HZO (HfZrO4) (space group Pc), Ta_{Hf}, spin-polarized, total moment 0 μB at charge state -3 and 1 μB at charge state -4; DD-r2SCAN (remark: such values missed their lab check); vertical photoionisation energy for electron release from charge state -4: 1.74 eV
gas-phase ion-pair formation e⁻ + SeMePh → SeMe⁻ + Ph⁺ + e⁻; r2SCAN-D4//ωB97X-D3(BJ) (remark: not checked against measurements); 0 K thermochemical threshold energy: 9.56 eV
A-lanthanum oxide, nearest-neighbor H_{i}–V_{O} pair, charge -3, spin 1, on the O site with 4 La at a mean 2.39 Å, about C3v symmetry; r2SCAN on HSE06 geometries (remark: not fully relaxed); net unpaired spin on all hydrogen atoms combined: 0.03 electrons; net unpaired spin on all lanthanum atoms combined: 1.16 electrons; net unpaired spin on all oxygen atoms combined: 0.81 electrons
fluorinated (0001)-oriented alpha-phase Al2O3, fluorine areal density 15.3×10¹⁴ cm⁻², ligand transfer F* + AlCl2(CH3) → Cl* + AlFCl(CH3), which hands Cl to a top Al atom (originally bonded to 3 O and 3 F), lateral cell area of 1.37 nm²; transition-state theory on RPBE//r2SCAN+rVV10 (remark: r2SCAN+rVV10 missed its lab check on barriers; a surface atom is also pulled from its site); log10 r (r in s⁻¹ per free site) from the gas phase at 1 Torr, 150 °C: -23.9; log10 r (r in s⁻¹ per free site) from the gas phase at 1 Torr, 250 °C: -19.3; log10 r (r in s⁻¹ per free site) from the gas phase at 1 Torr, 350 °C: -16.1
a-InGaZnO (In:Ga:Zn = 5:1:3), O atom (bonded to 2 In and 2 Zn; 3.18 Å from the defect) at an O vacancy (charge 0; the missing O was bonded to 1 In, 1 Ga and 1 Zn; nearest metals Ga at 1.4 Å, Zn at 1.6 Å, In at 2.1 Å, Zn at 3.3 Å and Zn at 3.4 Å); r2SCAN meta-GGA (remark: such values missed their lab check; a learned potential made the glass); C_Q(¹⁷O): 3.13 MHz; asymmetry ηQ of the quadrupole coupling tensor: 0.41
gaseous Mo(OAc)2, name: bis(acetato)molybdenum; G0W0@ωB97X-D3(BJ)//ωB97X-D3(BJ) (remark: not checked against measurements); vertical ionization energy from occupied level 13 (counted from the HOMO, degenerate levels as one): 16.3 eV; vertical ionization energy from occupied level 14 (counted from the HOMO, degenerate levels as one): 16.5 eV; vertical ionization energy from occupied level 15 (counted from the HOMO, degenerate levels as one): 16.8 eV; vertical ionization energy from occupied level 16 (counted from the HOMO, degenerate levels as one): 18.5 eV; vertical ionization energy from occupied level 17 (counted from the HOMO, degenerate levels as one): 24.3 eV; vertical ionization energy from occupied level 18 (counted from the HOMO, degenerate levels as one): 30.3 eV
gas-phase oxidative addition Ir(C2H4)Cp + N2H4 → Ir(C2H4)(NH2)2Cp; ωB97M-V//ωB97X-D3(BJ) (remark: this method missed its lab check on transition metals' reaction enthalpies); heat of reaction ΔH at 298 K: -159.8 kJ mol⁻¹; ΔG_rxn (100 °C, 1 bar): -93.5 kJ mol⁻¹; ΔG_rxn (200 °C, 1 bar): -76.2 kJ mol⁻¹; ΔG_rxn (300 °C, 1 bar): -59.3 kJ mol⁻¹; ΔG_rxn (400 °C, 1 bar): -42.7 kJ mol⁻¹
O-deficient site (V_O) with added N close to the a-ZrO2/a-SiO2 interface, 0.3 Å deep in a-ZrO2, measured from interface 1; HSE06 hybrid DFT (remark: one site in one model; a metastable level; the defect moves or rebonds away from this site; includes a wider rearrangement of the stack; this method missed its lab check); thermodynamic charge-state transition energy (+3/+2) measured from the valence band top of amorphous ZrO2: 1.68 eV; thermodynamic charge-state transition energy (+2/+1) measured from the valence band top of amorphous ZrO2: 1.23 eV